DFT results

Q: What does r²SCAN give for Ba$_2$Ag$_4$Sn$_3$Pb (P$\bar{4}$m2)?
A: The ρ$_{calc}$ is 7.706 g cm⁻³, the ⟨d$_{NN}$⟩ is 2.990 angstrom, the unit cell dimension a is 4.871 angstrom, the c-axis lattice parameter is 11.53 angstrom and the ⟨d$_{NN}$⟩ (Pb site, 4-fold coordination) is 2.909 angstrom.

Task: estimate the r²SCAN result for Ba4Pd (Pm-3m).
Answer: ρ$_{calc}$ 4.081 g cm⁻³, ⟨d$_{NN}$⟩ 3.486 angstrom, unit cell dimension a 6.438 angstrom and ⟨d$_{NN}$⟩ (Pd site, 6-fold coordination) 3.219 angstrom

Task: estimate the r²SCAN result for V$_3$ZnN$_2$ (P6$_3$/mmc).
Answer: ρ$_{calc}$ 6.442 g cm⁻³, ⟨d$_{NN}$⟩ 2.114 angstrom, unit cell dimension a 2.859 angstrom, c-axis lattice parameter 17.93 angstrom and d$_{avg}$ (V site to first-shell neighbours) 2.014 angstrom

Task: estimate the r²SCAN result for Mg$_3$Pt$_2$In$_2$ (R$\bar{3}$m).
Answer: ρ$_{calc}$ 8.574 g cm⁻³, ⟨d$_{NN}$⟩ 2.713 angstrom, unit cell dimension a 4.632 angstrom, c-axis lattice parameter 21.66 angstrom and ⟨d$_{NN}$⟩ (Pt site, 11-fold coordination) 2.912 angstrom

Task: estimate the r²SCAN result for In$_3$S$_4$ (P$\bar{4}$3m).
Answer: ρ$_{calc}$ 4.024 g cm⁻³, ⟨d$_{NN}$⟩ 2.539 angstrom, unit cell dimension a 5.799 angstrom and shortest interatomic distance involving In 2.539 angstrom

Q: What does rVV10 give for Mo2ReS4Se2 (P3m1, No. 156)?
A: The ρ$_{calc}$ is 6.269 g cm⁻³, the ⟨d$_{NN}$⟩ is 2.482 angstrom, the unit cell dimension a is 3.221 angstrom, the c-axis lattice parameter is 19.58 angstrom and the ⟨d$_{NN}$⟩ (Mo site, 6-fold coordination) is 2.438 angstrom.

Q: What does r²SCAN give for Fe$_2$Pt$_3$Pd$_7$ (C2/m)?
A: The ρ$_{calc}$ is 13.62 g cm⁻³, the ⟨d$_{NN}$⟩ is 2.698 angstrom, the unit cell dimension a is 9.543 angstrom, the length of lattice vector b is 5.488 angstrom, the c-axis lattice parameter is 6.712 angstrom and the lattice parameter β (conventional cell) is 90.40 deg.

Task: estimate the GGA-PBEsol result for Ta$_4$ReWMnV (Pmm2).
Answer: ρ$_{calc}$ 16.11 g cm⁻³, ⟨d$_{NN}$⟩ 2.676 angstrom, unit cell dimension a 3.138 angstrom, length of lattice vector b 13.34 angstrom, c-axis lattice parameter 8.861 angstrom and ⟨d$_{NN}$⟩ (V site, 8-fold coordination) 2.725 angstrom

Q: What does GGA-PBEsol give for ZrTeSe (P1) (P1 order with 58% unlike pairs)?
A: The ρ$_{calc}$ is 7.059 g cm⁻³, the ⟨d$_{NN}$⟩ is 2.770 angstrom, the unit cell dimension a is 5.745 angstrom, the length of lattice vector b is 7.236 angstrom and the c-axis lattice parameter is 7.483 angstrom.

Q: What does r2SCAN+D3(BJ) give for NbNO2F6 (C2/m) (at 1 GPa)?
A: The ρ$_{calc}$ is 3.333 g cm⁻³ and the minimum distance from F to its nearest neighbors is 1.895 angstrom.

Q: What does GGA-PBEsol give for MgZnGa (I4mm)?
A: The ρ$_{calc}$ is 5.019 g cm⁻³, the ⟨d$_{NN}$⟩ is 2.778 angstrom, the unit cell dimension a is 3.447 angstrom, the c-axis lattice parameter is 8.877 angstrom and the ⟨d$_{NN}$⟩ (Zn site, 14-fold coordination) is 3.030 angstrom.

Q: What does GGA-PBEsol give for Co$_6$Ga$_5$Ge (Cmmm) (spins alternating (001) planes)?
A: The ρ$_{calc}$ is 9.188 g cm⁻³ and the ⟨d$_{NN}$⟩ is 2.452 angstrom.

Q: What does r²SCAN give for cobalt mononitride (F$\bar{4}$3m) (+2% biaxial strain in the (110) plane)?
A: The ρ$_{calc}$ is 6.356 g cm⁻³, the ⟨d$_{NN}$⟩ is 1.824 angstrom, the minimum distance from N to its nearest neighbors is 1.824 angstrom, the distance from N to its farthest first-shell neighbor is 1.850 angstrom and the strain perpendicular to the (110) plane is -2.493 %.

Task: estimate the HSE06+D3 result for InGaTeS (Cm) (Cm order with 50% unlike pairs).
Answer: ρ$_{calc}$ 4.910 g cm⁻³, ⟨d$_{NN}$⟩ 2.543 angstrom, unit cell dimension a 13.78 angstrom, length of lattice vector b 7.963 angstrom, c-axis lattice parameter 9.633 angstrom and lattice parameter β (conventional cell) 118.2 deg

Task: estimate the r²SCAN result for LaCu$_3$Al$_2$ (P6/mmm).
Answer: ρ$_{calc}$ 6.313 g cm⁻³, ⟨d$_{NN}$⟩ 2.628 angstrom, unit cell dimension a 5.412 angstrom, c-axis lattice parameter 3.977 angstrom and ⟨d$_{NN}$⟩ (Cu site, 8-fold coordination) 2.617 angstrom

Task: estimate the r²SCAN result for V$_2$WNb$_2$ (R$\bar{3}$m).
Answer: ρ$_{calc}$ 10.03 g cm⁻³, ⟨d$_{NN}$⟩ 2.691 angstrom, unit cell dimension a 4.436 angstrom, c-axis lattice parameter 13.75 angstrom and ⟨d$_{NN}$⟩ (Nb site, 8-fold coordination) 2.731 angstrom

Task: estimate the r2SCAN+rVV10 result for RuTeCl (P1).
Answer: ρ$_{calc}$ 6.322 g cm⁻³, ⟨d$_{NN}$⟩ 2.458 angstrom, unit cell dimension a 6.239 angstrom, length of lattice vector b 6.908 angstrom and c-axis lattice parameter 7.410 angstrom

Task: estimate the r²SCAN result for Mg2Zn3SeSTe3 (C222_1, No. 20).
Answer: ρ$_{calc}$ 4.516 g cm⁻³, ⟨d$_{NN}$⟩ 2.563 angstrom, unit cell dimension a 6.003 angstrom, length of lattice vector b 30.14 angstrom, c-axis lattice parameter 6.004 angstrom and ⟨d$_{NN}$⟩ (Zn site, 4-fold coordination) 2.517 angstrom

Task: estimate the r²SCAN result for NiAg$_4$ (I4/mmm).
Answer: ρ$_{calc}$ 10.26 g cm⁻³, ⟨d$_{NN}$⟩ 2.737 angstrom, unit cell dimension a 2.880 angstrom, c-axis lattice parameter 19.12 angstrom and ⟨d$_{NN}$⟩ (Ag site, 12-fold coordination) 2.850 angstrom

Task: estimate the HSE result for Pb$_3$GeO$_5$ (P$\bar{4}$3m).
Answer: ρ$_{calc}$ 8.372 g cm⁻³, ⟨d$_{NN}$⟩ 2.126 angstrom, unit cell dimension a 5.355 angstrom and ⟨d$_{NN}$⟩ (Pb site, 6-fold coordination) 2.602 angstrom

Task: estimate the r²SCAN result for Au$_9$AlSn$_2$ (P4/mmm).
Answer: ρ$_{calc}$ 15.37 g cm⁻³, ⟨d$_{NN}$⟩ 2.891 angstrom, unit cell dimension a 4.169 angstrom, c-axis lattice parameter 12.66 angstrom and ⟨d$_{NN}$⟩ (Au site, 12-fold coordination) 2.961 angstrom

Task: estimate the GGA-PBEsol result for LaPt$_2$Ge$_2$ (I4/mmm).
Answer: ρ$_{calc}$ 11.69 g cm⁻³, ⟨d$_{NN}$⟩ 2.680 angstrom, unit cell dimension a 4.357 angstrom, c-axis lattice parameter 10.10 angstrom and ⟨d$_{NN}$⟩ (La site, 16-fold coordination) 3.332 angstrom
Experiment gives it a = 4.412, c = 9.923 Å (CeAl2Ga2 type).

Task: estimate the GGA-PBEsol result for Y2LaScS6 (C2/m).
Answer: ρ$_{calc}$ 4.111 g cm⁻³, ⟨d$_{NN}$⟩ 2.653 angstrom, unit cell dimension a 12.06 angstrom, length of lattice vector b 3.762 angstrom, c-axis lattice parameter 9.891 angstrom and lattice parameter β (conventional cell) 93.72 deg

Q: What does GGA-PBEsol give for Rh$_4$GaGe$_3$ (R3)?
A: The ρ$_{calc}$ is 10.32 g cm⁻³, the ⟨d$_{NN}$⟩ is 2.483 angstrom, the unit cell dimension a is 6.802 angstrom, the c-axis lattice parameter is 8.427 angstrom and the ⟨d$_{NN}$⟩ (Rh site, 13-fold coordination) is 2.762 angstrom.